Calculated properties

Calculations on Mo5Ge3 (I4/mcm, tetragonal) with GGA-PBEsol yield a formation energy per atom of -0.17 eV/atom.
With MACE-MPA-0 (machine-learned potential), we obtain for Li2AgNbO4 (P-6m2) a formation energy per atom of -1.67 eV/atom.
With r²SCAN, we obtain for Ga2In3As5 (R3m) a formation energy per atom of -0.39 eV/atom.
Calculations on Y4As2Te3 (P-43m, cubic) with PET-MAD-S 1.6 (machine-learned potential) yield a formation energy per atom of -1.09 eV/atom.
Calculations on ScB3N4 (Pmm2, orthorhombic) with MACE-MPA-0 (machine-learned potential) (remark: doubtful: it includes the strain energy of another functional's geometry) yield a formation energy per atom of -0.58 eV/atom.
With GGA-PBEsol, we obtain for Hf3SnS8 (I-42m, tetragonal) a formation energy per atom of -1.16 eV/atom.
With GGA-PBE, we obtain for ordered Ga0.8Al0.2P0.6As0.4 (Cm, monoclinic) (remark: doubtful: it includes the strain energy of another functional's geometry) a formation energy per atom of -0.41 eV/atom.
With r2SCAN+rVV10, we obtain for LaRu3Sn2 (P6/mmm, hexagonal) (remark: doubtful: it includes the strain energy of another functional's geometry) a formation energy per atom of -0.21 eV/atom.
Calculations on Pr2Mn2In (Cmce, orthorhombic) with GGA-PBE yield a formation energy per atom of 0.08 eV/atom.
With PET-MAD-S 1.6 (machine-learned potential), we obtain for HfReS2Te2 (Imm2, orthorhombic) a formation energy per atom of -0.81 eV/atom.
With PET-OMAD-S (machine-learned potential), we obtain for NbV4Mo (F-43m) a formation energy per atom of -0.01 eV/atom.
With PBE+D3, we obtain for Cd3SeTe2 (Cm, monoclinic) (Cm configuration, 44% heteroatomic pairs) a formation energy per atom of -0.48 eV/atom.
Calculations on ordered Cs0.5K0.5Cl (Cmcm, orthorhombic) with revPBE+D3(BJ) yield a formation energy per atom of -2.14 eV/atom.
Measurements on BN (P63mc) find a formation enthalpy of -262 kJ/mol (w-BN (wurtzitic), 298 K, derived from measured w-BN to h-BN transformation enthalpy, differential scanning calorimetry). Calculations on w-BN (P6_3mc, hexagonal) with GGA-PBEsol yield a formation energy per atom of -1.37 eV/atom.
With DFT-LDA, we obtain for AuScCl4 (C2/m, monoclinic) (remark: doubtful: it includes the strain energy of another functional's geometry) a formation energy per atom of -1.69 eV/atom.
With GGA-PBEsol, we obtain for ordered PbZnS1.5Se0.5 (P3m1, trigonal) a formation energy per atom of -0.49 eV/atom.
Calculations on Mo2NbGe6 (C222, orthorhombic) with r²SCAN (remark: doubtful: it includes the strain energy of another functional's geometry) yield a formation energy per atom of -0.16 eV/atom.
Calculations on InAu3O2 (R-3m, rhombohedral) with SevenNet-0 (machine-learned potential) (remark: doubtful: it relaxed to a cell whose proportions differ from the given one's by over 8%) yield a formation energy per atom of -0.18 eV/atom.
Calculations on V9Zr (P-6m2) with AM05 yield a formation energy per atom of 0.36 eV/atom.
As measured, Na3Sb (P63/mmc) has a formation enthalpy of -197.6 kJ/mol. With PET-OMat-S (machine-learned potential), we obtain for hexagonal Na3Sb a formation energy per atom of -0.43 eV/atom.
With revPBE, we obtain for K5AuPBi (P6_3mc, hexagonal) (remark: doubtful: it includes the strain energy of another functional's geometry) a formation energy per atom of -0.34 eV/atom.
Calculations on TaSbF (P3m1) with PBE+D3(BJ) yield a formation energy per atom of -0.85 eV/atom.
Calculations on Ba2YInTe5 (Cmc2_1, orthorhombic) with GGA-PBE yield a formation energy per atom of -1.32 eV/atom.
With GGA-PBE, we obtain for Na3RbF4 (Cmmm) (Imma order with 42% unlike pairs) a formation energy per atom of -2.61 eV/atom.